First-principles data

Task: estimate the DFT (r2SCAN) result for GaTaHfC [No. 164] (ε_biax = +1% in the (11-20) plane, all other strains zero).
Answer: lowest optical phonon at the zone centre (negative if imaginary) 56.04 cm⁻¹

Q: What does rVV10 give for ordered W0.25Mo0.75SSe0.5Te0.5 [No. 156]?
A: The lowest optical phonon at the zone centre (negative if imaginary) is 15.77 cm⁻¹.